Simulation summary

trigonal Na8ZnMn2O3F8 (space group P3m1) by r2SCAN+U -> spin-spiral stabilization energy relative to the most stable collinear configuration 4.1 meV per magnetic atom
Cu5FeIn6O13 (space group P-6m2) by r2SCAN+U -> spin-spiral stabilization energy relative to the most stable collinear configuration 12.8 meV per magnetic atom, spin rotation per unit length along the spiral propagation direction 725 ° per nm, real-space periodicity of the spiral magnetic order 5 Å, canting angle from collinear alignment of the spin spiral's closest spins that rotate relative to each other 60 °
monoclinic Cu2Cr2GeO6 (space group C2/m) by r2SCAN+U -> spin-spiral stabilization energy relative to the most stable collinear configuration 0.0 meV per magnetic atom, spin rotation per unit length along the spiral propagation direction 0 ° per nm, canting angle from collinear alignment of the spin spiral's closest spins that rotate relative to each other 0.00 °
rhombohedral Zn7FeScO10 (space group R3m) by r2SCAN+U -> spin-spiral stabilization energy relative to the most stable collinear configuration 14.9 meV per magnetic atom, spin rotation per unit length along the spiral propagation direction 368 ° per nm, real-space periodicity of the spiral magnetic order 10 Å, canting angle from collinear alignment of the spin spiral's closest spins that rotate relative to each other 60 °